First-principles data

Q: What does r²SCAN give for SrCaMgAsBi (Cmc2_1, #36) (remark: doubtful)?
A: The CBM effective mass is 0.33 m₀.

Q: What does GGA-PBEsol give for Mg3CaSb2N6 (P1, #1)?
A: The CBM effective mass is 0.22 m₀.

Q: What does HSE06 give for CdZn4Se2Te3 (R3m)?
A: The CBM effective mass is 0.13 m₀.

Q: What does optB88-vdW give for ZnSrO2 (Cmcm, #63)?
A: The CBM effective mass is 0.30 m₀.

Task: estimate the mTASK result for BiMgRaH (P3m1, #156).
Answer: CBM effective mass 0.23 m₀

Task: estimate the r²SCAN result for LuFrO2 (P6_3/mmc, #194).
Answer: CBM effective mass 0.39 m₀

Task: estimate the HSE06+D3(BJ) result for ordered In0.75Ga0.25SeI (P1, #1).
Answer: CBM effective mass 0.21 m₀

Task: estimate the r2SCAN+D3(BJ) result for RhInNa2Cl6 (R3, #146).
Answer: CBM effective mass 0.80 m₀

Q: What does GGA-PBEsol give for TiLiNO (Pmmn, #59) (remark: doubtful)?
A: The CBM effective mass is 0.82 m₀.

Q: What does HSE06 give for ordered In0.125Ga0.875Sb (F-43m, #216)?
A: The CBM effective mass is 0.03 m₀.

Task: estimate the GGA-PBEsol result for Al2SiS (I-42d, #122).
Answer: CBM effective mass 0.32 m₀

Q: What does HISS give for ZrLa2CaO6 (R-3, #148)?
A: The CBM effective mass is 0.68 m₀.

Q: What does BLYP give for AlAgTeSe (I2_12_12_1, #24)?
A: The CBM effective mass is 0.13 m₀.

Q: What does HISS give for AlCuF6 (R-3, #148)?
A: The CBM effective mass is 3.25 m₀.

Task: estimate the GGA-PBEsol result for Pb2Sn2ZnTe5 (P3m1) (remark: doubtful).
Answer: CBM effective mass 0.21 m₀

Q: What does HSE06+D3(BJ) give for Ga3Tl3SeS2Te3 (P1, #1)?
A: The CBM effective mass is 0.20 m₀.

Task: estimate the vdW-DF2 result for IrPSe (P2_13, #198).
Answer: CBM effective mass 0.41 m₀

Task: estimate the LDA result for SnCsH2Br (Cm, #8).
Answer: CBM effective mass 0.43 m₀

Q: What does mBEEF give for AlIrRuHf (F-43m, #216) (remark: doubtful: the gap is so narrow that the bands may be inverted)?
A: The CBM effective mass is 0.23 m₀.

Task: estimate the GGA-PBEsol result for CuBiO4 (I-4) (remark: doubtful: the gap is so narrow that the bands may be inverted).
Answer: CBM effective mass 0.55 m₀

Task: estimate the r2SCAN-L result for PdBaTe (F-43m, #216).
Answer: CBM effective mass 0.13 m₀

Task: estimate the r²SCAN result for In5P3As2 (Imm2).
Answer: CBM effective mass 0.05 m₀

Q: What does AK13 give for CsRbMg2Cl6 (Fm-3m)?
A: The CBM effective mass is 0.48 m₀.

Q: What does GGA-PBEsol give for TaBa2RbO5 (Immm, #71) (remark: doubtful)?
A: The CBM effective mass is 1.61 m₀.

Q: What does vdW-DF give for PtZrHfSe3STe2 (Cm, #8) (remark: doubtful: the gap is so narrow that the bands may be inverted)?
A: The CBM effective mass is 1.94 m₀.

Q: What does r²SCAN give for ZnGePSb (Cc, #9) (remark: doubtful)?
A: The CBM effective mass is 0.17 m₀.

Q: What does GGA-PBEsol give for AlCrCu2O4 (C2/m, #12)?
A: The CBM effective mass is 1.14 m₀.

Task: estimate the HISS result for GaLaSe2 (Pmn2_1, #31) (remark: doubtful).
Answer: CBM effective mass 2.09 m₀

Q: What does PBEsol+D3(BJ)-ATM give for Rb2SeCl4Br2 (I4/mmm, #139)?
A: The CBM effective mass is 0.39 m₀.

Q: What does HLE16 give for ordered AlP0.25As0.5Sb0.25 (R3m, #160)?
A: The CBM effective mass is 0.16 m₀.

Task: estimate the GGA-PBEsol result for CsGeSbCl6 (P312).
Answer: CBM effective mass 0.81 m₀

Q: What does r²SCAN give for PbMgCs2Se4 (I-42m, #121)?
A: The CBM effective mass is 1.42 m₀.